{"formula": "monoclinic PbCu₂O₂", "sg": "C2/c, monoclinic", "xc": "PBE", "ρ_calc [g/cc]": 7.71, "energy relative to competing phases [meV atom⁻¹]": -9, "cohesive energy [eV per atom]": 3.93}
{"formula": "hexagonal ThCuSi", "sg": "P6₃/mmc, hexagonal", "xc": "r²SCAN", "ρ_calc [g/cc]": 8.85, "energy relative to competing phases [meV atom⁻¹]": -59, "cohesive energy [eV per atom]": 5.51, "DOS at E_F [per eV per atom]": 0.81}
{"formula": "monoclinic Ni(CN)₂", "sg": "C2/m, monoclinic", "xc": "r²SCAN", "ρ_calc [g/cc]": 2.42, "energy relative to competing phases [meV atom⁻¹]": 299, "cohesive energy [eV per atom]": 5.60, "experiment": "Ni(CN)2 (tetragonal): density = 2.393 g/cm³"}
{"formula": "monoclinic Na₂Mn₃S₄", "sg": "Cm, monoclinic", "xc": "r2SCAN+rVV10", "ρ_calc [g/cc]": 2.96, "cohesive energy [eV per atom]": 3.92}
{"formula": "calcite-type AlBO3", "sg": "R-3c", "xc": "r²SCAN", "ρ_calc [g/cc]": 3.60, "energy relative to competing phases [meV atom⁻¹]": 1, "cohesive energy [eV per atom]": 6.62}
{"formula": "CaInGa", "sg": "P63/mmc", "case": "no spin", "xc": "r²SCAN", "ρ_calc [g/cc]": 5.07, "cohesive energy [eV per atom]": 2.94, "DOS at E_F [per eV per atom]": 0.40}
{"formula": "Lu2Hf5O13", "sg": "P1", "xc": "PBE", "ρ_calc [g/cc]": 10.08, "cohesive energy [eV per atom]": 7.52}
{"formula": "hexagonal LuF₃", "sg": "P6₃/m, hexagonal", "xc": "r²SCAN", "ρ_calc [g/cc]": 7.64, "energy relative to competing phases [meV atom⁻¹]": 13, "cohesive energy [eV per atom]": 6.12, "experiment": "LuF3 (Pnma): density = 8.3 g/cm³"}
{"formula": "hexagonal Zr₂AuAl₃", "sg": "P6₃/mmc, hexagonal", "xc": "r²SCAN", "ρ_calc [g/cc]": 7.24, "energy relative to competing phases [meV atom⁻¹]": -41, "cohesive energy [eV per atom]": 4.95, "DOS at E_F [per eV per atom]": 0.51}
{"formula": "B2 LuAg", "xc": "r²SCAN", "ρ_calc [g/cc]": 10.62, "energy relative to competing phases [meV atom⁻¹]": -51, "cohesive energy [eV per atom]": 3.91, "DOS at E_F [per eV per atom]": 0.53}
{"formula": "tetragonal Ti₂TcAl", "sg": "P4/mmm, tetragonal", "xc": "r²SCAN", "ρ_calc [g/cc]": 5.94, "energy relative to competing phases [meV atom⁻¹]": -27, "cohesive energy [eV per atom]": 5.38, "DOS at E_F [per eV per atom]": 0.35}
{"formula": "orthorhombic Na₂AuAs", "sg": "Cmcm, orthorhombic", "xc": "PBE", "ρ_calc [g/cc]": 5.68, "energy relative to competing phases [meV atom⁻¹]": -86, "cohesive energy [eV per atom]": 2.54}
{"formula": "orthorhombic LaMgCo₂Ni₂", "sg": "Imm2, orthorhombic", "xc": "r²SCAN", "ρ_calc [g/cc]": 7.27, "energy relative to competing phases [meV atom⁻¹]": 91, "cohesive energy [eV per atom]": 4.14, "DOS at E_F [per eV per atom]": 0.32}
{"formula": "tetragonal Li₂Pt₄ZnAl", "sg": "P4/mmm, tetragonal", "xc": "r²SCAN", "ρ_calc [g/cc]": 13.85, "cohesive energy [eV per atom]": 4.65, "DOS at E_F [per eV per atom]": 0.19}
{"formula": "trigonal Ga₂SnS₄", "sg": "P3m1, trigonal", "xc": "r2SCAN+rVV10", "ρ_calc [g/cc]": 4.11, "energy relative to competing phases [meV atom⁻¹]": 82, "cohesive energy [eV per atom]": 3.78}
{"formula": "CsCuF3", "sg": "C2/c", "xc": "r²SCAN", "ρ_calc [g/cc]": 4.64, "energy relative to competing phases [meV atom⁻¹]": 17, "cohesive energy [eV per atom]": 3.78}
{"formula": "1:2 ordered perovskite Ba₃ZnTa₂O₉", "xc": "r²SCAN", "ρ_calc [g/cc]": 7.92, "energy relative to competing phases [meV atom⁻¹]": -45, "cohesive energy [eV per atom]": 6.38, "experiment": "density = 7.944 g/cm³ (perovskite, theoretical density from lattice constants)"}
{"formula": "Co6Ge", "sg": "C2/m", "xc": "r²SCAN", "ρ_calc [g/cc]": 8.98, "cohesive energy [eV per atom]": 4.59, "DOS at E_F [per eV per atom]": 0.861}
{"formula": "orthorhombic Ca₅Pt₃Au₂", "sg": "Cmcm, orthorhombic", "xc": "r²SCAN", "ρ_calc [g/cc]": 8.28, "energy relative to competing phases [meV atom⁻¹]": 3, "DOS at E_F [per eV per atom]": 0.32}
{"formula": "CsCl-type CsAu", "xc": "PBE", "ρ_calc [g/cc]": 6.55, "energy relative to competing phases [meV atom⁻¹]": -60, "cohesive energy [eV per atom]": 2.20, "experiment": "density = 7.065 g/cm³ (CsCl type)"}
{"formula": "CaO2H2", "sg": "Pnma", "xc": "PBE", "ρ_calc [g/cc]": 2.25, "cohesive energy [eV per atom]": 4.41, "experiment": "CaO2H2 (P-3m1): cohesive energy = 2097.9 kJ/mol (298 K, enthalpy of atomisation at 298.15 K); CaO2H2 (hexagonal, P-3m1): density = 2240 kg/m³ (298 K)"}
{"formula": "rhombohedral Tl₂IBr", "sg": "R3̄m, rhombohedral", "xc": "r2SCAN+rVV10", "ρ_calc [g/cc]": 6.58, "energy relative to competing phases [meV atom⁻¹]": 28, "cohesive energy [eV per atom]": 2.72}
{"formula": "Cs₂TiI₆ double perovskite", "xc": "PBE", "ρ_calc [g/cc]": 4.31, "energy relative to competing phases [meV atom⁻¹]": -16, "cohesive energy [eV per atom]": 2.77}
{"formula": "SrGe2", "sg": "P6/mmm", "xc": "PBE", "ρ_calc [g/cc]": 4.89, "cohesive energy [eV per atom]": 3.46, "DOS at E_F [per eV per atom]": 0.43}
{"formula": "tetragonal Ca₅Pt₂Al", "sg": "I4/mcm, tetragonal", "xc": "r²SCAN", "ρ_calc [g/cc]": 4.98, "energy relative to competing phases [meV atom⁻¹]": 188, "cohesive energy [eV per atom]": 3.70, "DOS at E_F [per eV per atom]": 0.64}
{"formula": "delafossite CuFeO2", "sg": "R-3m", "xc": "r²SCAN", "ρ_calc [g/cc]": 5.55, "energy relative to competing phases [meV atom⁻¹]": 30, "cohesive energy [eV per atom]": 4.78, "experiment": "density = 5.41 g/cm³ (delafossite, natural mineral)"}
{"formula": "hexagonal LuAcWO₆", "sg": "P6̄c2, hexagonal", "xc": "r²SCAN", "ρ_calc [g/cc]": 8.27, "cohesive energy [eV per atom]": 6.87}
{"formula": "cubic V₃Al", "sg": "Pm3̄n, cubic", "xc": "PBE", "ρ_calc [g/cc]": 5.38, "energy relative to competing phases [meV atom⁻¹]": 6, "cohesive energy [eV per atom]": 5.03, "DOS at E_F [per eV per atom]": 1.96}
{"formula": "trigonal Ra₂MnReO₆", "sg": "P3̄m1, trigonal", "xc": "r²SCAN", "ρ_calc [g/cc]": 8.66, "energy relative to competing phases [meV atom⁻¹]": 68, "cohesive energy [eV per atom]": 5.44}
{"formula": "monoclinic Li₂YScO₄", "sg": "P2/c, monoclinic", "xc": "r²SCAN", "ρ_calc [g/cc]": 3.87, "energy relative to competing phases [meV atom⁻¹]": 33, "cohesive energy [eV per atom]": 6.01}
{"formula": "triclinic NaVWO₆", "sg": "P1̄, triclinic", "xc": "r²SCAN", "ρ_calc [g/cc]": 5.07, "energy relative to competing phases [meV atom⁻¹]": 3, "cohesive energy [eV per atom]": 5.83}
{"formula": "hcp Ge", "sg": "P6₃/mmc, hexagonal", "xc": "PBE", "ρ_calc [g/cc]": 6.23, "energy relative to competing phases [meV atom⁻¹]": 328, "cohesive energy [eV per atom]": 3.40, "DOS at E_F [per eV per atom]": 0.45, "experiment": "Ge (Fd-3m): cohesive energy = 377 kJ/mol, or 3.91 eV per atom; Ge (phase not stated): density = 5.33 g/cm³ (77 K)"}